compound & space group & case & theory & remark & result \\
\hline
unbroken, regular In-O bond in the vicinity of the a-SiO2-on-a-InGaZnO4 interface (model no. 2) & - & 0.4 Å into the amorphous SiO2 from interface 1, total charge 0, reaction: among the atoms of In-O + HCl, a step that breaks In-O, In-O and In-O and forms In-O, In-O, In-Cl and Zn-O & hybrid DFT (HSE06) & one path at one site in one model; a more direct path may be much lower; an end point may not be fully relaxed; may include a change elsewhere in the stack; more than one step, with one saddle converged; not checked against measurements & forward barrier 0.60 eV \\
amorphous AlF3 & - & ligand transfer F* + AlCl(CH3)2 → Cl* + AlF(CH3)2, which hands Cl to a top Al atom (originally bonded to 5 F), 1.39 nm² cell & rev-vdW-DF2//r2SCAN+rVV10 & not checked against measurements; one site of one small amorphous model & adsorption energy before reaction (negative if bound) -1.84 eV; reaction energy (from the separated reactants to the separated products) 0.08 eV; reaction energy (from the separated reactants to the adsorbed products, before desorption) -1.01 eV; desorption energy of the gaseous product 1.10 eV \\
intermediate in the aqueous cleavage of the Si-H bond of Si(GeH3)2F-H (a cluster model of SiGe) by water & - & 3 further explicit waters, in pure water, associative path; at this point: adduct & B3LYP-D4/C-PCM & - & Si-H distance (bond to the leaving group) 1.490 Å; Si-O distance (new bond) 1.888 Å; angle between the new bond and the bond to the leaving group 89 degrees \\
bare, unpassivated (110) RuAl & - & O atom (bonded to C and Si, and to Al of the surface; one of 2 alike) of intact adsorbed Si(OEt)4, θ = 1.00 nm⁻² & r2SCAN+rVV10 & at best metastable, as a reacted form is lower & bond length O-C 1.43 Å; bond length O-Si 1.90 Å; bond length O-Al (to the surface) 1.89 Å; height above the adsorbate-free surface's top heavy atom 2.0 Å \\
free-standing HfO2 slab (parent phase: monoclinic P21/c, orientation: (-111), cation layers: 5) & - & 1 HF adsorbed on each surface per 44 Å² cell & r2SCAN+rVV10 & not checked against measurements; sensitive to the arrangement of H & effective coordination number in cation layer 1 (counted from the face with the higher vacuum level) 6.2; effective coordination number in cation layer 2 (counted from the face with the higher vacuum level) 6.8; effective coordination number in cation layer 3 (counted from the face with the higher vacuum level) 6.7; effective coordination number in cation layer 4 (counted from the face with the higher vacuum level) 6.8; effective coordination number in cation layer 5 (counted from the face with the higher vacuum level) 6.2 \\
Si-substituted rutile TiO2 (1 Si_Ti per 8-f.u. cell) & - & (110) film clamped to the lattice of SnO2, space group P1, the ideal rutile cell's axes a ≤ b, single domain at 0 K and fixed strain & r2SCAN+rVV10 with PBEsol's Born charges and ε∞ & this method missed its lab check; for one orientation of the dopants; the cell is polar, so this may be a frozen ferroelectric's response; undoped rutile TiO2 comes out much too soft & lowest principal static permittivity 32.3; middle principal static permittivity 45.2; highest principal static permittivity 52.1 \\
tetragonal (P42/nmc) HfO2 with La on 6.25% of the cation sites, Y on 6.25% of the cation sites and compensating vacancies on 3.12% of the O sites & - & stress-free, one quasi-random Hf28La2Y2O62 cell & hybrid DFT (HSE06) & not checked against measurements; the tetragonal cell is distorted, and is tetragonal only on average & mean optical permittivity 4.36 \\
rhombohedral AlLaO3 & - & Cu_Al center, global-minimum configuration found for each charge state & hybrid DFT (HSE06) & rough, as the host's stress is far from linear; the supercell may bias an open shell's anisotropy; it may have changed its form; not checked against measurements & change in formation energy at -2% biaxial strain in the (001) plane (charge 0) 127 meV \\
hexagonal WC & P-6m2, No. 187 & Ru_C center & PBEsol on r2SCAN geometries & not checked against measurements & solution energy (against bulk Ru and diamond) 7.92 eV \\
(21-32) twin interface in WC-type MoP & - & - & DFT (r2SCAN) & - & shortest Mo-Mo distance 2.64 Å; shortest Mo-P distance 2.36 Å; shortest P-P distance 2.57 Å \\
zinc-blende InP & - & Ru_In center, atoms exchanged with reservoirs of the pure elements & hybrid DFT (HSE06) & a hybrid suits this metal reservoir poorly; not checked against measurements & formation energy with Fermi level in mid gap 1.54 eV; most stable charge with Fermi level in mid gap 1 e; formation energy with Fermi level at valence band top (charge +1) 0.84 eV; formation energy with Fermi level at valence band top (charge 0) 1.67 eV; formation energy with Fermi level at valence band top (charge -1) 3.08 eV \\
intermediate in the gas-phase formation of Ta(CH3)Cl4 and Al(CH3)2Cl from TaCl5 and Al(CH3)3 via ligand exchange & - & singlet, with both the reactant and the product bonds & PBE0-D3(BJ)//ωB97X-D3(BJ) & not checked against measurements & enthalpy at 298 K relative to the separated reactants -82.8 kJ/mol \\
c-Si & - & C_i-H_i complex, spin-polarized, total moment 0 μB at charge state +1 and 1 μB at charge state 0 & HISS & - & mass-weighted displacement ΔQ between the charge states (+1/0) 1.81 amu^½ Å; largest displacement of an atom between the charge states (+1/0) 0.31 Å \\
gas-phase electron-impact dissociative ionization AlBr + e⁻ → Al⁺ + Br + 2e⁻ & - & - & ωB97M-V//ωB97X-D3(BJ) & not checked against measurements & thermochemical threshold energy at 0 K 10.19 eV \\
wurtzite AlN & P63mc & Mn on Al's site, with the pure elements as reservoirs & rev-vdW-DF2 with HSE06 band edges & not checked against measurements & formation energy with Fermi level in mid gap 3.66 eV; most stable charge with Fermi level in mid gap 0.00 e \\
clean Al(111) & - & F atom (in CF; bonded to C) of reacted CF2 (split into CF (on Al) and F (on Al)), θ = 0.91 nm⁻² & PBEsol ΔSCF on r2SCAN+rVV10 geometries & not checked against measurements; other products may be lower & core-level F 1s binding-energy shift (relative to F bonded to C in gaseous CF2, after adding the adsorbate-free surface's work function) -6.21 eV \\